Simulation summary

With HSE06, we obtain for a Si dangling bond (backed by three O) with added SH near the interface of SiO2 on Si(110) (within non-crystalline SiO2, 4.3 Å from interface no. 2) (remark: one site in one model; the site was built around H, so may be tight; a lower structure may be missing; not checked against measurements) an energy released on binding a free SH radical (positive if bound), charge 0 throughout of 3.63 eV, a ΔEb (positive if bound) relative to a free SH radical for EF = E_VBM(Si) of 2.78 eV, an Eb relative to an isolated SH radical (positive if bound), EF at midgap of Si of 3.34 eV and an Eb (>0 bound, free SH radical reference) with EF at the CBM of Si of 3.63 eV.

With HISS, we obtain for a Si dangling bond (backed by three Si) with added SH near the HfO2/Si(001) interface (bottom interface Si(001)/HfO2, no. 2, 0.7 Å on the Si side) (remark: one site in one model; the site was built around H, so may be tight; a lower structure may be missing; the passivant also bonds to other atoms; a nearby site is lower; a lower state of another sort isn't counted; its depth differs with its charge; not checked against measurements) an energy released on binding a free SH radical (positive if bound), charge 0 throughout of 3.70 eV, a ΔEb (positive if bound) relative to a free SH radical for EF = E_VBM(Si) of 3.67 eV, an Eb relative to an isolated SH radical (positive if bound), EF at midgap of Si of 3.30 eV and an Eb (>0 bound, free SH radical reference) with EF at the CBM of Si of 2.60 eV.